Compound	Space group	Case	Method	Remark	Result
orthorhombic HfV3O8	Immm	-	AM05	-	net magnetic moment μ 0.2 μB per atom
rhombohedral bismuth scandium oxide (BiScO3)	R-3	-	HSE06+D3(BJ)	-	ΔHf -2.4 eV/atom
Al3BN2P2	P-4m2	+2.4% biaxial strain in the (001) plane, other dimensions held	HSE06	without LO-TO splitting	highest phonon wavenumber at q = 0 (without LO–TO splitting) 711 cm-1
tetragonal TiW	I4/mmm	-	rev-vdW-DF2	-	calculated band gap 0.0 eV
GaNbO4	I-4	+2% uniaxial strain along [110]	GW (G₀W₀@HSE06)	-	calculated band gap 7.5 eV
monoclinic InAl2Te3	C2/m	-	r²SCAN+D4	doubtful: it includes the strain energy of another functional's geometry	ΔHf -0.4 eV/atom
ScPt6Al	P4/mmm	-	BEEF-vdW	-	density of states N(E) averaged over approximately EF ± 0.2 eV 0.679 states/eV per atom
Mo2P3	P-6m2	+2.25% biaxial strain in the (0001) plane, other dimensions held	r²SCAN	without LO-TO splitting	highest phonon wavenumber at q = 0 (without LO–TO splitting) 530 cm-1